AgAuCu4Ga2Te8 (space group Imm2)
functional: MACE-MPA-0 (machine-learned potential)
bulk modulus: 45 GPa

SnPtS2Te2 (space group Pm)
functional: MACE-MPA-0+D3(BJ) (machine-learned potential)
bulk modulus: 56 GPa

Zr3GaSe (space group Cmcm)
functional: MACE-MPA-0 (machine-learned potential)
remark: doubtful: it relaxed to a cell whose proportions differ from the given one's by over 8%
bulk modulus: 107 GPa

PdPt5Ge3 (space group Amm2)
functional: PET-OMat-S (machine-learned potential)
bulk modulus: 171 GPa

Hf3TiIn (space group Cmcm)
functional: MACE-MPA-0 (machine-learned potential)
bulk modulus: 112 GPa

Zn4CuAg3 (space group R-3m)
functional: DFT-PBEsol
bulk modulus: 116 GPa

ScRhCuAl (space group F-43m)
functional: SevenNet-0 (machine-learned potential)
bulk modulus: 140 GPa

Rb2GeClBr3 (space group Immm)
functional: PET-OMat-S (machine-learned potential)
bulk modulus: 16 GPa

ZrAu4 (space group I4/mmm)
functional: DFT-PBEsol
remark: doubtful: a reported test of magnetic order or of stability may not show what is said of it
bulk modulus: 164 GPa

Ti5V3N2 (space group I4/mmm)
functional: hybrid DFT (HSE06)
bulk modulus: 205 GPa

Sr2NiMoO6 (space group Fm-3m)
functional: MACE-MPA-0 (machine-learned potential)
bulk modulus: 145 GPa

chromium selenide bromide (CrSeBr) (space group P3m1)
functional: rVV10
bulk modulus: 33 GPa

La3Pd2CuIn3 (space group P-62m)
functional: DFT-PBEsol
bulk modulus: 80 GPa

AuCu4MgZn3 (space group Fmm2)
functional: SevenNet-l3i5 (machine-learned potential)
bulk modulus: 104 GPa

CoGa2 (space group Cmcm)
functional: PET-OMat-S (machine-learned potential)
bulk modulus: 125 GPa

lanthanum scandate (LaScO3) (space group R-3)
functional: MACE-MPA-0 (machine-learned potential)
bulk modulus: 126 GPa